Relaxed structures from a DFT study of the ligand transfer F* + AlCl(CH3)2 → Cl* + AlF(CH3)2, which hands Cl to a top Si atom (originally bonded to 3 N and 1 F) on β-Si3N4(0001) with 6.0 F and 6.0 NH per nm²

They can include metastable forms and reference structures, such as a clean host or a free molecule. Learned potentials proposed many of the starting structures, and made any amorphous part.

A slab (AlC2ClF9H33N60Si45), relaxed in r2SCAN+rVV10 with the first 60 atoms held:
151
Lattice="13.1581 0 0 -6.5791 11.3953 0 0 0 25" pbc="T T F"
H 10.907 0.976 6
H 6.859 1.361 6
H 1.971 1.461 6
H 4.328 4.775 6
H 0.28 5.159 6
H 8.55 5.26 6
H -2.251 8.573 6
H 6.859 8.958 6
H 1.971 9.058 6
H 4.546 1.866 6.36
H -0.657 2.727 6.36
H 9.269 3.005 6.359
H -2.033 5.664 6.36
H 5.922 6.525 6.36
H 2.689 6.803 6.359
H 4.546 9.463 6.36
H -0.657 10.323 6.36
H -3.89 10.602 6.359
N 8.772 0 7.197
Si 10.487 0.212 7.197
Si 7.731 1.379 7.197
Si 1.52 2.207 7.197
N -0.203 2.392 7.197
N 4.609 2.426 7.197
N 8.752 2.779 7.197
N 2.193 3.798 7.197
Si 3.908 4.011 7.197
Si 1.152 5.177 7.197
Si 8.099 6.006 7.197
N -1.97 6.225 7.197
N 6.376 6.191 7.197
N 2.173 6.577 7.197
N -4.386 7.597 7.197
Si -2.672 7.809 7.197
Si 7.731 8.975 7.197
Si 1.52 9.804 7.197
N -0.203 9.989 7.197
N 4.609 10.023 7.197
N -4.406 10.375 7.197
N 4.386 0 8.649
N 10.985 1.02 8.649
N 1.97 1.372 8.649
N 6.783 1.406 8.649
Si 5.059 1.591 8.649
Si -1.152 2.42 8.649
Si 9.251 3.586 8.649
N -2.193 3.799 8.649
N 4.406 4.818 8.649
N 0.203 5.205 8.649
N 8.549 5.171 8.649
Si -1.52 5.389 8.649
Si 5.427 6.218 8.649
Si 2.672 7.384 8.649
N 4.386 7.597 8.649
N -2.173 8.617 8.649
N 1.97 8.969 8.649
N 6.782 9.003 8.649
Si 5.059 9.188 8.649
Si -1.152 10.017 8.649
Si -3.908 11.183 8.649
N 8.77 0 10.103
Si 10.486 0.199 10.09
Si 7.737 1.386 10.094
Si 1.509 2.211 10.085
N -0.217 2.387 10.102
N 4.619 2.414 10.106
N 8.754 2.794 10.102
N 2.193 3.797 10.108
Si 3.913 3.999 10.093
Si 1.162 5.186 10.092
Si 8.089 6.012 10.091
N -1.957 6.215 10.102
N 6.36 6.187 10.104
N 2.18 6.593 10.106
N -4.386 7.599 10.104
Si -2.669 7.8 10.093
Si 7.739 8.985 10.094
Si 1.508 9.808 10.093
N -0.219 9.985 10.103
N 4.621 10.011 10.105
N -4.404 10.395 10.104
N 10.949 1.025 11.533
N 1.985 1.392 11.539
N 6.794 1.378 11.539
N 4.373 4.822 11.54
N 0.217 5.171 11.538
N 8.572 5.2 11.534
N -2.201 8.62 11.538
N 1.988 8.997 11.54
N 6.8 8.985 11.542
Si 5.077 1.586 11.575
Si -1.178 2.407 11.556
Si 9.242 3.607 11.565
Si -1.501 5.385 11.564
Si 5.417 6.205 11.573
Si 2.667 7.407 11.572
Si 5.081 9.189 11.575
Si -1.16 10.002 11.574
Si -3.908 11.19 11.574
N -2.195 3.8 11.655
N 4.389 7.599 11.672
N -2.193 11.394 11.661
Si 1.517 2.257 12.933
N -0.159 2.372 12.934
N 8.7 2.748 12.939
N 6.44 6.154 12.945
N -1.968 6.283 12.941
N 2.113 6.548 12.948
N 4.615 10.1 12.948
Si 10.464 0.231 12.983
Si 7.733 1.36 12.984
N 4.594 2.482 12.955
Si 3.895 4.021 12.986
Si 1.148 5.163 12.984
Si 8.127 6.019 12.981
Si -2.684 7.814 12.983
Si 7.74 8.952 12.986
Si 1.539 9.821 12.987
N -0.146 9.967 12.952
N -4.442 10.338 12.961
N 8.774 0.004 13.132
N 2.193 3.803 13.138
N -4.379 7.597 13.131
H 4.66 1.955 13.824
H -0.621 2.637 13.796
H 9.114 3.052 13.811
H -1.937 5.764 13.81
H 5.977 6.404 13.811
H 2.544 6.84 13.817
H 4.65 9.583 13.817
H -0.614 10.249 13.809
H -3.846 10.492 13.775
F 10.934 1.078 14.25
F 6.766 8.914 14.248
F 1.935 1.408 14.274
F 6.793 1.366 14.261
F 4.35 4.873 14.251
F 0.193 5.126 14.259
F 8.626 5.196 14.251
F -2.211 8.629 14.259
F 2.048 8.998 14.252
Cl 4.214 0.083 15.659
Al 2.399 1.157 16.173
H -5.693 10.478 16.208
H 3.567 3.453 16.288
H -0.048 0.538 16.54
H 1.828 3.632 16.504
C 0.911 0.043 16.729
C 2.685 2.993 16.739
H 2.824 3.046 17.824
H -5.634 11.22 17.8

A slab (AlC2ClF9H33N60Si45), relaxed in r2SCAN+rVV10 with the first 60 atoms held:
151
Lattice="13.1581 0 0 -6.5791 11.3953 0 0 0 25" pbc="T T F"
H 10.907 0.976 6
H 6.859 1.361 6
H 1.971 1.461 6
H 4.328 4.775 6
H 0.28 5.159 6
H 8.55 5.26 6
H -2.251 8.573 6
H 6.859 8.958 6
H 1.971 9.058 6
H 4.546 1.866 6.36
H -0.657 2.727 6.36
H 9.269 3.005 6.359
H -2.033 5.664 6.36
H 5.922 6.525 6.36
H 2.689 6.803 6.359
H 4.546 9.463 6.36
H -0.657 10.323 6.36
H -3.89 10.602 6.359
N 8.772 0 7.197
Si 10.487 0.212 7.197
Si 7.731 1.379 7.197
Si 1.52 2.207 7.197
N -0.203 2.392 7.197
N 4.609 2.426 7.197
N 8.752 2.779 7.197
N 2.193 3.798 7.197
Si 3.908 4.011 7.197
Si 1.152 5.177 7.197
Si 8.099 6.006 7.197
N -1.97 6.225 7.197
N 6.376 6.191 7.197
N 2.173 6.577 7.197
N -4.386 7.597 7.197
Si -2.672 7.809 7.197
Si 7.731 8.975 7.197
Si 1.52 9.804 7.197
N -0.203 9.989 7.197
N 4.609 10.023 7.197
N -4.406 10.375 7.197
N 4.386 0 8.649
N 10.985 1.02 8.649
N 1.97 1.372 8.649
N 6.783 1.406 8.649
Si 5.059 1.591 8.649
Si -1.152 2.42 8.649
Si 9.251 3.586 8.649
N -2.193 3.799 8.649
N 4.406 4.818 8.649
N 0.203 5.205 8.649
N 8.549 5.171 8.649
Si -1.52 5.389 8.649
Si 5.427 6.218 8.649
Si 2.672 7.384 8.649
N 4.386 7.597 8.649
N -2.173 8.617 8.649
N 1.97 8.969 8.649
N 6.782 9.003 8.649
Si 5.059 9.188 8.649
Si -1.152 10.017 8.649
Si -3.908 11.183 8.649
N 8.772 0.001 10.103
Si 10.487 0.201 10.091
Si 7.738 1.386 10.094
Si 1.509 2.212 10.084
N -0.218 2.387 10.104
N 4.619 2.414 10.107
N 8.756 2.794 10.104
N 2.192 3.798 10.107
Si 3.912 4 10.093
Si 1.16 5.186 10.092
Si 8.089 6.01 10.092
N -1.957 6.214 10.104
N 6.361 6.186 10.104
N 2.176 6.593 10.104
N -4.386 7.598 10.103
Si -2.669 7.8 10.092
Si 7.739 8.982 10.092
Si 1.51 9.809 10.092
N -0.218 9.985 10.103
N 4.62 10.012 10.103
N -4.403 10.393 10.103
N 10.951 1.027 11.535
N 1.994 1.395 11.532
N 6.793 1.372 11.537
N 4.364 4.831 11.534
N 0.216 5.17 11.538
N 8.577 5.198 11.534
N -2.206 8.625 11.535
N 1.994 8.996 11.535
N 6.794 8.974 11.535
Si 5.078 1.593 11.58
Si -1.17 2.406 11.567
Si 9.243 3.603 11.571
Si -1.502 5.388 11.571
Si 5.416 6.205 11.571
Si 2.667 7.403 11.57
Si 5.077 9.187 11.571
Si -1.159 10.004 11.572
Si -3.909 11.19 11.571
N 4.387 0 11.676
N -2.192 3.8 11.671
N 4.387 7.599 11.671
Si 1.534 2.251 12.933
N -0.145 2.356 12.945
N 8.69 2.744 12.944
N 6.441 6.152 12.942
N -1.965 6.298 12.946
N 2.11 6.548 12.946
N -0.139 9.953 12.947
N 4.613 10.098 12.945
N -4.465 10.335 12.948
Si 10.465 0.231 12.983
Si 7.728 1.352 12.984
N 4.61 2.505 12.951
Si 3.895 4.036 12.99
Si 1.147 5.162 12.985
Si 8.127 6.015 12.981
Si -2.691 7.826 12.98
Si 7.726 8.942 12.98
Si 1.548 9.816 12.982
N 8.775 0.001 13.131
N 2.194 3.803 13.145
N -4.383 7.596 13.131
H -0.594 2.63 13.812
H 9.111 3.042 13.816
H -1.943 5.775 13.813
H 5.973 6.368 13.813
H 2.56 6.825 13.811
H 4.636 9.574 13.811
H -0.6 10.213 13.811
H -3.938 10.52 13.794
H 4.709 2.041 13.851
F 2.027 1.365 14.229
F 4.341 4.92 14.232
F -2.232 8.674 14.248
F 6.754 8.911 14.243
F 10.933 1.074 14.251
F 6.769 1.327 14.251
F 0.186 5.135 14.254
F 8.629 5.195 14.251
F 2.053 8.996 14.251
H -3.428 10.336 16.014
H 0.602 3.366 16.114
H -5.196 10.25 16.091
Al 2.144 1.314 16.209
H -0.349 1.881 16.289
Cl 4.046 2.314 16.325
C -4.318 10.783 16.468
C 0.57 2.388 16.602
H -4.25 10.55 17.535
H 0.467 2.584 17.673

A slab (AlC2ClF9H33N60Si45), relaxed in r2SCAN+rVV10 with the first 60 atoms held:
151
Lattice="13.1581 0 0 -6.5791 11.3953 0 0 0 25" pbc="T T F"
H 10.907 0.976 6
H 6.859 1.361 6
H 1.971 1.461 6
H 4.328 4.775 6
H 0.28 5.159 6
H 8.55 5.26 6
H -2.251 8.573 6
H 6.859 8.958 6
H 1.971 9.058 6
H 4.546 1.866 6.36
H -0.657 2.727 6.36
H 9.269 3.005 6.359
H -2.033 5.664 6.36
H 5.922 6.525 6.36
H 2.689 6.803 6.359
H 4.546 9.463 6.36
H -0.657 10.323 6.36
H -3.89 10.602 6.359
N 8.772 0 7.197
Si 10.487 0.212 7.197
Si 7.731 1.379 7.197
Si 1.52 2.207 7.197
N -0.203 2.392 7.197
N 4.609 2.426 7.197
N 8.752 2.779 7.197
N 2.193 3.798 7.197
Si 3.908 4.011 7.197
Si 1.152 5.177 7.197
Si 8.099 6.006 7.197
N -1.97 6.225 7.197
N 6.376 6.191 7.197
N 2.173 6.577 7.197
N -4.386 7.597 7.197
Si -2.672 7.809 7.197
Si 7.731 8.975 7.197
Si 1.52 9.804 7.197
N -0.203 9.989 7.197
N 4.609 10.023 7.197
N -4.406 10.375 7.197
N 4.386 0 8.649
N 10.985 1.02 8.649
N 1.97 1.372 8.649
N 6.783 1.406 8.649
Si 5.059 1.591 8.649
Si -1.152 2.42 8.649
Si 9.251 3.586 8.649
N -2.193 3.799 8.649
N 4.406 4.818 8.649
N 0.203 5.205 8.649
N 8.549 5.171 8.649
Si -1.52 5.389 8.649
Si 5.427 6.218 8.649
Si 2.672 7.384 8.649
N 4.386 7.597 8.649
N -2.173 8.617 8.649
N 1.97 8.969 8.649
N 6.782 9.003 8.649
Si 5.059 9.188 8.649
Si -1.152 10.017 8.649
Si -3.908 11.183 8.649
N 8.771 0.001 10.103
Si 10.487 0.202 10.092
Si 7.738 1.386 10.093
Si 1.509 2.212 10.085
N -0.219 2.386 10.106
N 4.62 2.415 10.106
N 8.755 2.795 10.104
N 2.192 3.798 10.106
Si 3.91 4.001 10.091
Si 1.159 5.186 10.094
Si 8.09 6.009 10.093
N -1.957 6.213 10.105
N 6.362 6.185 10.103
N 2.177 6.592 10.104
N -4.385 7.597 10.103
Si -2.669 7.798 10.092
Si 7.739 8.982 10.091
Si 1.51 9.808 10.092
N -0.219 9.986 10.104
N 4.62 10.014 10.103
N -4.404 10.392 10.103
N 10.948 1.027 11.535
N 2 1.398 11.531
N 6.792 1.372 11.538
N 4.366 4.832 11.532
N 0.216 5.169 11.539
N 8.575 5.196 11.535
N -2.209 8.626 11.536
N 1.996 8.996 11.535
N 6.793 8.974 11.532
Si 5.077 1.591 11.576
Si -1.167 2.404 11.574
Si 9.244 3.601 11.572
Si -1.502 5.387 11.573
Si 5.418 6.207 11.569
Si 2.668 7.403 11.569
Si 5.076 9.189 11.57
Si -1.16 10.001 11.572
Si -3.911 11.191 11.572
N 4.386 -0.001 11.679
N -2.192 3.798 11.673
N 4.389 7.599 11.669
Si 1.536 2.25 12.937
N -0.141 2.343 12.949
N 4.611 2.508 12.948
N 8.688 2.744 12.946
N 6.44 6.15 12.942
N -1.966 6.298 12.947
N 2.116 6.546 12.945
N -0.139 9.946 12.946
N 4.611 10.099 12.944
N -4.473 10.336 12.948
Si 10.464 0.232 12.984
Si 7.728 1.35 12.982
Si 3.891 4.039 12.981
Si 1.144 5.164 12.989
Si 8.127 6.013 12.982
Si -2.694 7.825 12.981
Si 7.722 8.94 12.979
Si 1.548 9.814 12.982
N 8.771 0 13.132
N 2.194 3.805 13.141
N -4.386 7.595 13.132
H 4.728 2.032 13.835
H -0.576 2.571 13.839
H 9.134 3.022 13.812
H -1.924 5.781 13.817
H 5.976 6.396 13.808
H 2.541 6.842 13.814
H 4.647 9.579 13.813
H -0.604 10.179 13.815
H -3.952 10.526 13.797
F 10.924 1.078 14.249
F 2.086 1.374 14.221
F 4.346 4.895 14.243
F -2.24 8.68 14.248
F 6.742 8.896 14.234
F 6.762 1.326 14.25
F 0.184 5.154 14.253
F 8.625 5.193 14.253
F 2.049 8.994 14.252
H 3.818 3.29 16.118
H -3.829 10.247 16.104
H -5.588 10.437 16.05
Al 2.105 1.354 16.212
H 4.655 1.73 16.154
Cl 0.322 2.534 16.422
C 3.787 2.28 16.535
C -4.671 10.833 16.492
H 3.957 2.39 17.611
H -4.719 10.609 17.563
